Calculations on CO adsorbed on Mo(110) precovered with 11.4 O per nm² (1.75 nm² cell) with optB88-vdW//rev-vdW-DF2 (remark: the same calculation in rev-vdW-DF2 missed its lab check on clean surfaces; the layer rearranges into a higher form than its reference, and a lower one may exist; the layer has a lower arrangement that the search missed; the clean surface's cell may differ in width) yield a ΔΔE_ads vs. clean surface (positive = weaker binding) of 0.78 eV.